First-principles data

formula  space group  case  method  theoretical band-gap energy [eV]
Mg2ScSbO6  #146  -  LAK  4.77
LaAu2Li2  #139  under biaxial strain of +1.6% in the (001) plane, other dimensions fixed  DFT-PBEsol  0.00